Ti2NBr (11-20) surface [P-6m2, No. 187], 9.3 Å film; MACE-MPA-0 (machine-learned potential); surface energy per unit area: 0.4 J/m2
TiNb3O8 (010) surface [Cmmm, No. 65], 6.9 Å film; PBE; surface energy per unit area: 0.6 J/m2
InAl3As4 [I4/mmm], (100) surface, 5.4 Å film; PBEsol; surface energy per unit area: 0.4 J/m2
thortveitite-type cadmium diarsenate (110) surface, 16.4 Å film; PBEsol; surface energy per unit area: 0.5 J/m2
FeB-type titanium monosilicide (001) surface [Pnma, No. 62], 9.9 Å film; BLYP (remark: doubtful: it includes the strain energy of another functional's geometry); surface energy per unit area: 1.9 J/m2
MgGeN2 (magnesium germanium nitride) [P3m1, No. 156], (11-20) surface, 6.4 Å film; revPBE+D3(BJ) (remark: doubtful: it includes the strain energy of another functional's geometry); surface energy per unit area: 1.7 J/m2
nantokite (copper monochloride), (110) surface, 9.4 Å film; PBEsol; surface energy per unit area: 0.0 J/m2
O2-lithium cobalt dioxide (11-20) surface, 5.6 Å film; PBEsol; surface energy per unit area: 2.2 J/m2